| compound | functional | distance between the Ti and I atoms of the reacting bond in the first reactant [angstrom] | Mayer bond index for the Ti-I bond that reacts in the first reactant | Ti Hirshfeld charge (first reactant) [e] | reacting H-O bond distance in reactant 2 [angstrom] | Mayer's bond order for the reacting hydrogen-oxygen bond in the second-listed reactant |
|---|---|---|---|---|---|---|
| the gas-phase protolysis Ti(OH)2I2 + H2O → Ti(OH)3I + HI | ωB97X-D3(BJ) | 2.54 | 1.15 | 0.46 | 0.96 | 1.00 |